Computed values

Al(C2H5)3 adsorbed on Al-terminated θ-CuAl2(001) precovered with 2.2 acac per nm² (1.83 nm² cell, acac: acetylacetonate) was studied in rev-vdW-DF2 (remark: the surface itself rearranges; the layer rearranges into a higher form than its reference, and a lower one may exist; the layer has a lower arrangement that the search missed), where its longest Al-C bond length within the adsorbate equals 2.01 Å and its longest C-C bond length within the adsorbate equals 1.54 Å.

Al(acac)(CH3)2(ads) on CoAl(110) terminated by a mixed Al/Co layer (acac: acetylacetonate) was studied in rev-vdW-DF2, where its longest Al-C bond length within the adsorbate equals 2.49 Å, its C-H bond length within the adsorbate equals 1.23 Å, its longest C-C bond length within the adsorbate equals 1.52 Å, its longest Al-O bond length within the adsorbate equals 1.88 Å and its longest C-O bond length within the adsorbate equals 1.46 Å.